Computed values

A Zn atom (bonded to 4 O at 1.96 to 2.03 Å) in amorphous InZnO_x (In/Zn = 1/2) (quenched sample no. 5, free of defects) was studied in HSE06 on r2SCAN geometries (remark: such values missed their lab check; a learned potential made the glass), where its quadrupole coupling C_Q of ⁶⁷Zn equals 21.2 MHz.
A Zn atom (bonded to 3 O; to 4 O without the defect; 2.27 Å from the defect) at an O vacancy (charge +2; the missing O was bonded to 1 Ga and 3 Zn; nearest metals Zn at 2.2 Å, Zn at 2.3 Å, Zn at 2.3 Å, Ga at 2.7 Å and Zn at 3.2 Å) in a-In–Ga–Zn–O with cation ratio In:Ga:Zn = 1:1:2 was studied in r²SCAN (remark: such values missed their lab check; a learned potential made the glass), where its quadrupole coupling C_Q of ⁶⁷Zn equals 49.4 MHz and its field-gradient asymmetry η equals 0.58.
A Zn atom (bonded to 4 O at 1.90 to 2.03 Å) in a-In–Ga–Zn–O with cation ratio In:Ga:Zn = 10:1:1 (quenched sample no. 7, free of defects) was studied in r²SCAN (remark: such values missed their lab check; a learned potential made the glass), where its quadrupole coupling C_Q of ⁶⁷Zn equals 13.7 MHz and its field-gradient asymmetry η equals 0.52.
Within r²SCAN, a Zn atom (bonded to 4 O; 2.69 Å from the defect) at interstitial H (charge +1; as a hydroxyl; nearest metals In at 2.6 Å, In at 2.6 Å, Zn at 2.7 Å, Zn at 2.7 Å and In at 3.0 Å) in a-In–Ga–Zn–O with cation ratio In:Ga:Zn = 5:1:6 (remark: such values missed their lab check; a learned potential made the glass; the sign means little, as η is near 1) is found to have a quadrupole coupling C_Q of ⁶⁷Zn of -12.6 MHz and a field-gradient asymmetry η of 0.98.
A Zn atom (bonded to 4 O; 2.82 Å from the defect) at an O vacancy holding two H (charge 0; as two H on metals; the missing O was bonded to 1 Ga and 2 Zn; nearest metals Ga at 1.8 Å, Zn at 2.0 Å, Zn at 2.1 Å, Zn at 2.8 Å and Zn at 3.7 Å) in amorphous GaZnO_x (Ga/Zn = 1/1) was studied in HSE06 on r2SCAN geometries (remark: such values missed their lab check; a learned potential made the glass), where its quadrupole coupling C_Q of ⁶⁷Zn equals 27.2 MHz.
Within r²SCAN, a Zn atom (bonded to 4 O; 3.82 Å from the defect) at interstitial H (charge +1; as a hydroxyl; nearest metals Zn at 2.5 Å, Zn at 2.6 Å, Zn at 2.6 Å, Zn at 2.7 Å and Zn at 2.7 Å) in amorphous GaZnO_x (Ga/Zn = 1/5) (remark: such values missed their lab check; a learned potential made the glass; includes a lasting rearrangement of the glass) is found to have a quadrupole coupling C_Q of ⁶⁷Zn of 23.9 MHz and a field-gradient asymmetry η of 0.21.
Within r²SCAN, a Zn atom (bonded to 4 O; 2.77 Å from the defect) at interstitial H (charge -1; as H on metal; nearest metals Zn at 1.6 Å, Zn at 1.7 Å, Zn at 2.8 Å, Zn at 3.1 Å and Zn at 3.2 Å) in amorphous InZnO_x (In/Zn = 1/3) (remark: such values missed their lab check; a learned potential made the glass; usually not the lowest form at this charge; includes a lasting rearrangement of the glass) is found to have a quadrupole coupling C_Q of ⁶⁷Zn of 30.5 MHz and a field-gradient asymmetry η of 0.16.
Within r²SCAN, a Zn atom (bonded to 4 O; 2.71 Å from the defect) at an O vacancy (charge +2; the missing O was bonded to 1 Ga and 2 Zn; nearest metals Zn at 1.8 Å, Ga at 2.4 Å, Zn at 2.5 Å, Zn at 2.7 Å and Ga at 2.8 Å) in a-In–Ga–Zn–O with cation ratio In:Ga:Zn = 1:3:6 (remark: such values missed their lab check; a learned potential made the glass; includes a lasting rearrangement of the glass) is found to have a quadrupole coupling C_Q of ⁶⁷Zn of 37.9 MHz and a field-gradient asymmetry η of 0.21.
A Zn atom (with a share of the trapped electrons; neighbours O at 1.99, 2.06 and 2.12 Å; nearest metal Zn at 2.38 Å; 4.31 Å from the defect) at interstitial H (charge -1; as a hydroxyl; nearest metals Ga at 2.4 Å, Zn at 2.6 Å, Zn at 2.7 Å, Zn at 3.1 Å and Ga at 3.2 Å) in amorphous GaZnO_x (Ga/Zn = 2/1) was studied in r²SCAN (remark: such values missed their lab check; a learned potential made the glass; metals trap two of the electrons), where its quadrupole coupling C_Q of ⁶⁷Zn equals -13.7 MHz and its field-gradient asymmetry η equals 0.32.
Within LAK on r2SCAN geometries, a Zn atom (with a share of the trapped electrons; neighbours O at 1.96 and 2.01 Å; nearest metal Zn at 2.45 Å; 1.54 Å from the defect) at an O vacancy with one H 3.9 Å away (charge -1; as H on metal; the missing O was bonded to 1 Ga and 3 Zn; the metals nearest to the vacant site are Zn at 1.5 Å, Zn at 1.6 Å, Zn at 1.8 Å, Zn at 2.0 Å and Zn at 3.3 Å) in amorphous GaZnO_x (Ga/Zn = 1/2) (remark: such values missed their lab check; a learned potential made the glass; metals trap two of the electrons, and in HSE06 such forms are almost never as stable as charge +1) is found to have a quadrupole coupling C_Q of ⁶⁷Zn of 44.7 MHz and a field-gradient asymmetry η of 0.28.
Within LAK on r2SCAN geometries, a Zn atom (bonded to 4 O; 3.04 Å from the defect) at interstitial H (charge +1; as a hydroxyl; nearest metals Ga at 2.4 Å, Ga at 2.5 Å, Ga at 2.5 Å, Zn at 3.0 Å and Ga at 3.1 Å) in amorphous GaZnO_x (Ga/Zn = 5/1) (remark: such values missed their lab check; a learned potential made the glass) is found to have a quadrupole coupling C_Q of ⁶⁷Zn of 16.3 MHz.
Within LAK on r2SCAN geometries, a Zn atom (bonded to 4 O; 3.72 Å from the defect) at an O vacancy (charge 0; the missing O was bonded to 1 In and 3 Zn; nearest metals Zn at 1.3 Å, Zn at 1.5 Å, Zn at 2.1 Å, In at 2.6 Å and In at 3.4 Å) in amorphous In-Zn oxide (In:Zn = 1:5) (remark: such values missed their lab check; a learned potential made the glass; includes a lasting rearrangement of the glass) is found to have a quadrupole coupling C_Q of ⁶⁷Zn of 20.4 MHz.